{"compound": "foordite tin niobate", "system": "-1.2% [100] uniaxial strain", "method": "DFT-r2SCAN", "static εr": 91}
{"compound": "SrInAlTe4", "space_group": "P4/nbm", "method": "DFT-PBEsol", "remark": "doubtful", "static εr": 13}
{"compound": "indium niobate (InNbO4)", "space_group": "F-43m", "method": "DFT-r2SCAN", "static εr": 4}
{"compound": "Zn5OSe4", "space_group": "I-4m2", "method": "DFT-PBEsol", "remark": "doubtful", "static εr": 12}
{"compound": "defect stannite zinc gallium selenide", "space_group": "I-42m", "method": "DFT-PBEsol", "remark": "doubtful", "static εr": 11}
{"compound": "Ba2LaTaO6", "space_group": "P21/c", "method": "DFT-r2SCAN", "static εr": 38, "experimental value": "Ba(La0.5Ta0.5)O3 (alloy): static permittivity 37 (ceramic, microwave frequency)"}
{"compound": "K2TlVSe4", "space_group": "I-42m", "system": "at a pressure of 0.5 GPa", "method": "DFT-r2SCAN", "static εr": 13}
{"compound": "K2PdH6", "space_group": "Fm-3m", "method": "DFT-r2SCAN", "static εr": 5}
{"compound": "Ba3Sr3Se2Te4", "space_group": "C2", "method": "DFT-r2SCAN", "static εr": 14}
{"compound": "Na2ThP2", "space_group": "P-3m1", "system": "+3% [0001] uniaxial strain", "method": "DFT-r2SCAN", "static εr": 21}
{"compound": "CaMg3O2S2", "space_group": "C2", "method": "DFT-r2SCAN", "static εr": 10}
{"compound": "Be4TeSe3", "space_group": "Amm2", "method": "DFT-r2SCAN", "static εr": 8}
{"compound": "KRbTe", "space_group": "F-43m", "method": "DFT-PBEsol", "static εr": 6}
{"compound": "Ba2Ga2TaNbO10", "space_group": "P-1", "method": "DFT-PBEsol", "static εr": 29}
{"compound": "K3AgCl4", "space_group": "Cmmm", "method": "r2SCAN+D4", "static εr": 8}
{"compound": "ordered Ba0.8Sr0.2O", "space_group": "I4/m", "system": "applied [110]–[001] shear of +3.38%", "method": "DFT-r2SCAN", "static εr": 52}